| compound | case | theory | remark | activation barrier relative to the adsorbed reactants [eV] |
|---|---|---|---|---|
| amorphous SiO2 with 1.4 free OH per nm² | etch step (*O)2SiF2 + HF(g) + HF(g) → (*O)SiF3 + *OH + HF(g) (HF breaking the Si-O back bond, with a second HF as the proton's relay; once the site has reacted with 1 HF), at the Si that starts bonded to F at 1.58, F at 1.58, O at 1.59 and O at 1.60 Å, whose 1.60 Å bond breaks, 1.45 nm² cell | HSE06-D3(BJ)//r2SCAN+rVV10 | r2SCAN+rVV10 missed its lab check on barriers; a lower adsorbed state, with the proton already passed, may exist; one patch of a glass that a learned potential made; one site of one small amorphous model; the surface is metastable, as it has a lower form | 0.72 |